Mn-Ga compound Mn₂Ga₅ [P4/mbm], (100) surface, d_slab = 8.7 Å / PBEsol / avg. NN distance rNN 2.548 angstrom / slab thickness d between the centres of the outermost atoms 8.117 angstrom / smallest interatomic separation 2.513 angstrom
CsTl₂NbTe₄ (cesium thallium niobium telluride) [I-42m], (100) surface, d_slab = 16.4 Å / HSE06 / avg. NN distance rNN 2.926 angstrom / slab thickness d between the centres of the outermost atoms 15.74 angstrom / smallest interatomic separation 2.577 angstrom
Sr-Pt-In compound SrPtIn [P2₁3], (001) surface, d_slab = 14.0 Å / r2SCAN / avg. NN distance rNN 2.775 angstrom / slab thickness d between the centres of the outermost atoms 12.77 angstrom / smallest interatomic separation 2.583 angstrom
La₂AgP₂O(110) slab [C2/m], d_slab = 12.1 Å / HSE06 / avg. NN distance rNN 2.369 angstrom / slab thickness d between the centres of the outermost atoms 11.05 angstrom / smallest interatomic separation 2.186 angstrom
trigonal tellurium(0001) slab [P3₁21], d_slab = 7.9 Å / PBEsol / avg. NN distance rNN 2.945 angstrom / slab thickness d between the centres of the outermost atoms 5.565 angstrom / smallest interatomic separation 2.945 angstrom
ordered ZnS₀.₄Se₀.₂Te₀.₄(11-20) slab [R3m], d_slab = 4.0 Å / HSE06 / avg. NN distance rNN 2.379 angstrom / slab thickness d between the centres of the outermost atoms 2.930 angstrom / smallest interatomic separation 2.253 angstrom
Sr-Pt-Zn compound SrPtZn [Pnma], (010) surface, d_slab = 6.7 Å / r2SCAN / avg. NN distance rNN 2.741 angstrom / slab thickness d between the centres of the outermost atoms 4.495 angstrom / smallest interatomic separation 2.533 angstrom
SrPtAs (strontium platinum arsenide) [P-6m2], (11-20) surface, d_slab = 8.5 Å / r2SCAN / avg. NN distance rNN 2.654 angstrom / slab thickness d between the centres of the outermost atoms 6.785 angstrom / smallest interatomic separation 2.388 angstrom
RbLiO (rubidium lithium oxide) [Pnma], (100) surface, d_slab = 9.7 Å / PBEsol / avg. NN distance rNN 2.148 angstrom / slab thickness d between the centres of the outermost atoms 6.925 angstrom / smallest interatomic separation 1.825 angstrom
W-Mo compound W₄Mo₃ [R3m], (11-20) surface, d_slab = 8.9 Å / r2SCAN / avg. NN distance rNN 2.670 angstrom / slab thickness d between the centres of the outermost atoms 6.593 angstrom / smallest interatomic separation 2.658 angstrom
CrMn₂C (chromium manganese carbide) [Cmcm], (110) surface, d_slab = 10.1 Å / PBEsol (remark: doubtful) / avg. NN distance rNN 2.006 angstrom / slab thickness d between the centres of the outermost atoms 9.752 angstrom / smallest interatomic separation 1.963 angstrom
Cu-Zn compound Cu₃Zn [P6₃/mmc], (10-10) surface, d_slab = 8.8 Å / r2SCAN / avg. NN distance rNN 2.511 angstrom / slab thickness d between the centres of the outermost atoms 7.374 angstrom / smallest interatomic separation 2.467 angstrom